Simulation summary

Within r2SCAN and r2SCAN+rVV10, RbSrCl3 (space group Pnma) is found to have a static dielectric constant of 7.

Within r2SCAN and r2SCAN+rVV10, Hg(NH2)Cl (space group Pmma) is found to have a static dielectric constant of 10.

monoclinic Sr2MnMoO6 was studied in r2SCAN+U and HSE06, where its static dielectric constant equals 34.

Within r2SCAN and r2SCAN+rVV10, Rb2PdTe2 (space group Immm) is found to have a static dielectric constant of 9.

HgC4N3H5Cl2 (space group P21/m) was studied in r2SCAN and r2SCAN+rVV10, where its static dielectric constant equals 7.

Li2HfO3 (space group C2/c) was studied in r2SCAN, where its static dielectric constant equals 29.

Mn2(PO4)(P2O7) (space group P-1) was studied in r2SCAN+U and HSE06, where its static dielectric constant equals 8.

Ca4(CN2)N2 (space group Pnma) was studied in r2SCAN, where its static dielectric constant equals 15.